Task: estimate the an optimally tuned hybrid (PBE-based, with a spin-orbit correction) result for Mg2SeS (R-3m).
Answer: offset of the lowest direct gap above the band gap, calculated with the optimally tuned hybrid 0.97 eV

Q: What does an optimally tuned hybrid (PBE-based, with a spin-orbit correction) give for Sr₂GeSe₄ (Ama2, no. 40)?
A: The offset of the lowest direct gap above the band gap, calculated with the optimally tuned hybrid is 0.10 eV.

Q: What does an optimally tuned hybrid (PBE-based) give for ScTi₃N₅ (Cm, no. 8)?
A: The offset of the lowest direct gap above the band gap, calculated with the optimally tuned hybrid is 0.44 eV, the tuned short-range Hartree–Fock exchange fraction is 11.3 % and the quadratic spread of the Wannier function used to tune the functional is 1.89 Å².

Q: What does an optimally tuned hybrid (PBE-based, with a spin-orbit correction) give for K2MoO4 (C2/m)?
A: The offset of the lowest direct gap above the band gap, calculated with the optimally tuned hybrid is 0.15 eV.

Q: What does an optimally tuned hybrid (PBE-based, with a spin-orbit correction) give for BiO₂ (C2/c, no. 15)?
A: The offset of the lowest direct gap above the band gap, calculated with the optimally tuned hybrid is 0.08 eV.

Task: estimate the an optimally tuned hybrid (PBE-based) result for tetragonal LiBO₂.
Answer: offset of the lowest direct gap above the band gap, calculated with the optimally tuned hybrid 0.06 eV, tuned short-range Hartree–Fock exchange fraction 36.1 % and quadratic spread of the Wannier function used to tune the functional 1.88 Å²

Q: What does an optimally tuned hybrid (PBE-based, with a spin-orbit correction) give for CaZrTeO₆ (P312, no. 149)?
A: The offset of the lowest direct gap above the band gap, calculated with the optimally tuned hybrid is 0.20 eV.

Task: estimate the an optimally tuned hybrid (PBE-based, with a spin-orbit correction) result for CsPaS₃ (Pm3̄m, no. 221).
Answer: offset of the lowest direct gap above the band gap, calculated with the optimally tuned hybrid 0.00 eV

Task: estimate the an optimally tuned hybrid (PBE-based, with a spin-orbit correction) result for Sr₂AlNbO₆ (Fm3̄m, no. 225).
Answer: offset of the lowest direct gap above the band gap, calculated with the optimally tuned hybrid 0.00 eV

Task: estimate the an optimally tuned hybrid (PBE-based, with a spin-orbit correction) result for Pb₂InSbO₆ (R3, no. 146).
Answer: offset of the lowest direct gap above the band gap, calculated with the optimally tuned hybrid 0.86 eV

Task: estimate the an optimally tuned hybrid (PBE-based, with a spin-orbit correction) result for BiAuBr₆ (C2/c, no. 15).
Answer: offset of the lowest direct gap above the band gap, calculated with the optimally tuned hybrid 0.05 eV

Q: What does an optimally tuned hybrid (PBE-based) give for zinc blende AlP?
A: The offset of the lowest direct gap above the band gap, calculated with the optimally tuned hybrid is 1.86 eV, the tuned short-range Hartree–Fock exchange fraction is 27.6 % and the quadratic spread of the Wannier function used to tune the functional is 2.85 Å².